Computed values

Ru$_{2}$CoPtAl$_{4}$ [Cmmm, No. 65], Ru$_\text{Pt}^{0}$, 32-atom cell, from the pure elements / PET-OMat-S (machine-learned potential) / formation energy E$_{f}$: 1.02 eV
TaMoN [Cm, No. 8], B$_\text{N}$, 1 in 12 / r2SCAN meta-GGA / electronic DOS in a window of about ±0.4 eV centered on the Fermi energy: 0.553 states/eV per atom
MgBeSe$_{2}$ [Cm, No. 8], Vac$_\text{Se}^{0}$ (next to 2 Be), 48-atom cell, from the pure elements / HSE06 hybrid DFT / formation energy E$_{f}$: 4.27 eV
CoCrFeO$_{4}$ [Imma, No. 74], Ni$_\text{Fe}$, 1 in 4 / GGA-PBEsol (remark: not the ground state; doubtful) / substitution energy: 0.70 eV
Sr2Zn2InGa5 [C2] / GGA-PBEsol / ΔE$_{f}$: -0.40 eV per atom
YbIr$_{2}$ [Fd$\bar{3}$m, No. 227], N$_\text{i}^{0}$, 24-atom cell / LAK / electronic DOS in a window of about ±0.4 eV centered on the Fermi energy: 0.673 states/eV per atom
Ta$_{2}$Nb$_{5}$N$_{7}$ [P$\bar{6}$m2, No. 187] / r2SCAN meta-GGA / lattice parameter a: 2.948 Å / unit-cell edge length c: 20.16 Å
TiHfZrTaSe8 [P2/m] / r²SCAN+D3(BJ)+SOC / volume: 23.6 Å³ per atom
Ba2ZrRuO6 [I4/mmm] / PBEsol+DMFT / largest persistent d-electron local moment in the paramagnet: 1.687 Bohr magnetons / largest instantaneous d-shell magnetic moment: 2.049 Bohr magnetons
In$_{4}$Si [P$\bar{1}$, No. 2] / GGA-PBEsol / electronic DOS in a window of about ±0.4 eV centered on the Fermi energy: 0.411 states/eV per atom
Sc$_{4}$Sb$_{3}$Se [Cmmm, No. 65] / DFT-LDA / electronic DOS in a window of about ±0.4 eV centered on the Fermi energy: 0.374 states/eV per atom
Pt$_{2}$Cu$_{3}$ [P4$_{2}$/m, No. 84], Au$_\text{Pt}$, 1 in 12 / GGA-PBEsol / electronic DOS in a window of about ±0.4 eV centered on the Fermi energy: 0.592 states/eV per atom
Sr2Au [Pnnm], (001) surface, 11.2 Å film / BLYP / vacuum work function: 2.47 eV
HfVCo$_{4}$ [F$\bar{4}$3m, No. 216], Va$_\text{V}^{0}$, 24-atom cell / r2SCAN meta-GGA / electronic DOS in a window of about ±0.4 eV centered on the Fermi energy: 0.987 states/eV per atom / spin polarization ratio near the Fermi energy: -26.84 % / maximum local spin moment: 1.735 Bohr magnetons
AuCu$_{8}$(100) slab [I4/mmm, No. 139], 11.6 Å film / r2SCAN meta-GGA / surface energy σ: 1.70 J/m²
Li$_{2}$BaSiSTe$_{2}$Se [Cm, No. 8] / r2SCAN meta-GGA / reciprocal of the direction-averaged inverse hole effective mass: 0.763 mₑ / arithmetic mean of the Voigt and Reuss shear moduli: 15.75 GPa / Hill-averaged Young's modulus: 40.31 GPa / highest phonon frequency at q = 0 for the cell used in the calculation: 498.2 cm-1 / E$_{mix}$ (ref. Li$_{2}$BaSiSSe$_{3}$ and Li$_{2}$BaSiSTe$_{3}$, both Cm): 6.751 meV per atom / ν$_{VRH}$: 0.280
CuGaGe$_{3}$ [P3$_{1}$21, No. 152] / r2SCAN meta-GGA / electronic DOS in a window of about ±0.4 eV centered on the Fermi energy: 0.365 states/eV per atom
monoclinic gadolinium oxide [C2/m, No. 12], Ce$_\text{Gd}$ (site 2 of 3), 1 in 12 / GGA-PBEsol / lattice parameter a: 14.02 Å / lattice parameter b: 3.553 Å / unit-cell edge length c: 8.716 Å / average nearest-neighbor distance at the 7-coordinate dopant site: 2.406 Å / ΔV$_{atom}$/V$_{atom}$: 0.820 %
ZrRhPdAl [I$\bar{4}$m2, No. 119], Zr$_\text{Rh}^{0}$, 32-atom cell, from the pure elements / r2SCAN meta-GGA / formation energy E$_{f}$: 2.54 eV
PdNiP, (100) film, about 14 Å thick (on the ordered crystal's own axes), with Co for the outermost Ni / r2SCAN meta-GGA / vacuum work function: 5.04 eV
YZr$_{5}$Zn$_{6}$(001) slab [Immm, No. 71], 21.2 Å film / WC / vacuum work function: 3.36 eV
Ca$_{6}$SSe$_{3}$Te$_{2}$ [C2/m, No. 12] / r2SCAN meta-GGA / volume: 27.9 Å³ per atom
Mg2CdZn4O7 [R3m], neutral Mg-on-Zn antisite (site 1 of 4), 42-atom cell, from the pure elements / DFT-LDA (remark: doubtful: it includes the strain energy of another functional's geometry) / formation energy E$_{f}$: -2.59 eV
Ag4CuIn [P3m1] / r2SCAN meta-GGA / ΔE$_{f}$: 0.08 eV per atom
V$_{5}$Mo$_{7}$(100) slab [C2/m, No. 12], 12.9 Å film / r2SCAN meta-GGA (remark: doubtful) / electronic DOS in a window of about ±0.2 eV centered on the Fermi energy: 0.738 states/eV per atom
KNaZnO$_{2}$ [C2/c, No. 15] / HSE12 / calculated band gap E$_{g}$: 3.85 eV
beta-molybdenum digermanide, Er$_\text{Mo}$, 1 in 9 / MACE-MPA-0 (machine-learned potential) / substitution energy: -0.05 eV
PdAg$_{3}$ [P6$_{3}$/mmc, No. 194] / HSE06 hybrid DFT / electronic DOS in a window of about ±0.4 eV centered on the Fermi energy: 0.228 states/eV per atom
Mg$_{2}$CaZnO$_{4}$ [Pmm2, No. 25] / rigid-ion Morse (force field) (remark: doubtful: the cell and its end members may not have kept one structure) / E$_{mix}$ (ref. MgZnO$_{2}$ and MgCaO$_{2}$, both Pmmn): 62.49 meV per atom
Nb$_{2}$Mo$_{2}$CN$_{3}$(110) slab [P2/m, No. 10], 10.2 Å film / HSE06 hybrid DFT / calculated band gap E$_{g}$: 0.00 eV
ScAgGa [Immm], (100) surface, 4.5 Å film / GGA-PBEsol / surface energy σ: 1.36 J/m²
BaPdCl4 [Pbcn], (010) surface, 6.2 Å film / r²SCAN+D3(BJ) / electron affinity (EA): 4.22 eV